ωB97M-V//ωB97X-D3(BJ) predicts that gaseous AuH (name: gold monohydride) has a Au 6s share of the extra electron's orbital in the relaxed anion of 35 %, a H 1s share of the extra electron's orbital in the relaxed anion of 29 %, a Au 5d share of the extra electron's orbital in the relaxed anion of 6 %, a share of the extra electron's orbital in the relaxed anion that lies outside the free atoms' occupied shells of 30 % and a root-mean-square radius of the extra electron's orbital in the relaxed anion of 2.5 Å.